{"formula": "clean W(110)", "case": "reaction Hf(MeCp)2Me(OMe) → Hf(MeCp)2(OMe)* + Me* (Hf(MeCp)2Me(OMe) = methoxo(methyl)bis(methylcyclopentadienyl)hafnium) at a full inhibitor layer of trimethoxy(propyl)silane (bound by Si(nPr)(OMe)3 → SiC5H13O2* + CH2O* + ½ H2; 2.0 per nm²), 1.48 nm² cell, gas at 10 Pa", "xc": "transition-state theory on rev-vdW-DF2//r2SCAN+rVV10", "remark": "not checked against measurements; a product has no bond to the surface, and might desorb; an unconfirmed saddle; the inhibitors move aside, over an unknown barrier; the product can fall back, so it assumes a further step that takes 1 s; with estimated vibrations", "log₁₀ of the net reaction rate per surface site (s⁻¹) at 150 °C, side reactions ignored": -16.9, "log₁₀ of the net reaction rate per surface site (s⁻¹) at 250 °C, side reactions ignored": -15.0, "log₁₀ of the net reaction rate per surface site (s⁻¹) at 350 °C, side reactions ignored": -15.2}
{"formula": "amorphous SiO₂ with 4.1 F atoms/nm²", "case": "C atom (bonded to H, N and C; one of 2 alike) of intact adsorbed pyridine, coverage 0.69 per nm²", "xc": "PBEsol ΔSCF on r2SCAN+rVV10 geometries", "remark": "not checked against measurements; one small patch, and a learned potential made the glass; the surface is metastable, as it has a lower form", "core-level C 1s binding-energy shift (relative to C bonded to H, N and C in gaseous pyridine) [eV]": 0.81}